compound & case & method & remark & core-level O 1s binding energy (from the vacuum level of the adsorbate-free surface, calibrated to one measured line) [eV] \\
\hline
bare Ge(100), with buckled dimers (p(2×2)) & O atom (bonded to Mo, and to Ge of the surface) of intact adsorbed MoO2Cl2, coverage 0.78 per nm² & PBEsol ΔSCF on r²SCAN+rVV10 geometries & its lab check passed, but had no case like this; less sure, as electrons probably drifted into a level that the hole pulls down & 535.72 \\